Calculated properties

Crystal; Case; Theory; Remark; IR intensity per cell with the field normal to the surface [km/mol]
amorphous SiO2 with 4.1 OH per nm²; "band of the O-H stretch of hydrogen-bonded OH bonded to Si (the 3rd highest in wavenumber of 3 such; one mode per cell) at the reacting site after the step O-H* + SiMe3(NC4H8) → O-SiMe2(NC4H8)* + CH4, 1.5 nm² cell"; r2SCAN+rVV10; "not checked against measurements; one small patch, and a learned potential made the glass; the product may have lower forms"; 220